Calculated properties

Within PBEsol, MgAl2O4 (space group No. 227) (spinel lattice, stretched along [110], with transverse and shear stresses relaxed) (remark: not checked against measurements; in r2SCAN an instability sets in before the peak) is found to have an ε_eng at peak tensile stress of 32.5 %.
Within RPBE, SiC (space group No. 216) (tensile axis ∥ [221], all other σ_ij = 0) (remark: not checked against measurements) is found to have an ε_eng at peak tensile stress of 16.2 %.
Within r2SCAN, HfO2 (space group No. 29) (polar o-phase (b < c < a setting), uniaxial tensile stress along [010], lateral stresses relaxed) (remark: not checked against measurements) is found to have an ε_eng at peak tensile stress of 15 %.
ZrO2 (space group No. 14) (baddeleyite-type, a < b < c setting, β = 99°, fully relaxed uniaxial tension in the [001] direction) was studied in PBEsol (remark: not checked against measurements; the functionals may not fail in the same way), where its ε_eng at peak tensile stress equals 9.4 %.
Within r2SCAN, ZrC (space group No. 225) (tensile axis ∥ [110], all other σ_ij = 0) (remark: not checked against measurements; in r2SCAN an instability sets in before the peak) is found to have an ε_eng at peak tensile stress of 30 %.
Within PBEsol, ZrSi2 (space group No. 63) (C49, cell axes c < a < b, [100] tensile loading with transverse stresses relaxed to zero) (remark: not checked against measurements; in r2SCAN an instability sets in before the peak) is found to have an ε_eng at peak tensile stress of 20 %.
TiSi2 (space group P6222) (C40 structure, in tension along [10-10], other stresses relaxed) was studied in r2SCAN (remark: not checked against measurements), where its ε_eng at peak tensile stress equals 12.5 %.
Within r2SCAN, Al3Sc (space group No. 221) (ordered fcc (L1_2), tensile axis ∥ [210], σ_ij = 0 except for the axial component) (remark: not checked against measurements) is found to have an ε_eng at peak tensile stress of 17.5 %.
Within PBEsol, CuI (space group No. 216) (tensile axis ∥ [100], all other σ_ij = 0) (remark: not checked against measurements; in r2SCAN an instability sets in before the peak) is found to have an ε_eng at peak tensile stress of 60 %.
Within r2SCAN, ZnSe (space group F-43m) (in tension along [110], other stresses relaxed) (remark: not checked against measurements) is found to have an ε_eng at peak tensile stress of 27.5 %.
Ni3Al (space group No. 221) (ordered fcc (L1_2), tensile axis ∥ [111], σ_ij = 0 except for the axial component) was studied in r2SCAN (remark: not checked against measurements; in PBEsol an instability sets in before the peak), where its ε_eng at peak tensile stress equals 22.5 %.
LiF (space group No. 225) (tensile axis ∥ [111], all other σ_ij = 0) was studied in PBEsol (remark: not checked against measurements; in r2SCAN an instability sets in before the peak), where its ε_eng at peak tensile stress equals 50 %.
Within PBEsol, ZrB2 (space group No. 191) (AlB2 structure, under uniaxial tensile stress along [2-1-10]) (remark: not checked against measurements; in r2SCAN an instability sets in before the peak) is found to have an ε_eng at peak tensile stress of 27.5 %.
CeO2 (space group Fm-3m) (fluorite-type structure, in tension along [100], other stresses relaxed) was studied in r2SCAN (remark: not checked against measurements; run without spin, though a magnetic state lies lower at the highest stress; in r2SCAN an instability sets in before the peak), where its ε_eng at peak tensile stress equals 47.5 %.
Within r2SCAN, Ag3Sn (space group No. 59) (D0a with b < c < a, tensile loading in the [001] direction, remaining five stress components at zero) (remark: not checked against measurements; in r2SCAN an instability sets in before the peak) is found to have an ε_eng at peak tensile stress of 20 %.
Within r2SCAN, Pd (space group No. 225) (tensile axis ∥ [100], all other σ_ij = 0) (remark: not checked against measurements; a lower, probably false magnetic state was set aside; in r2SCAN an instability sets in before the peak) is found to have an ε_eng at peak tensile stress of 37.5 %.
Within RPBE, ZnS (space group No. 186) (wurtzite-type, stretched along [0001] with transverse and shear stresses relaxed to zero) (remark: not checked against measurements) is found to have an ε_eng at peak tensile stress of 11 %.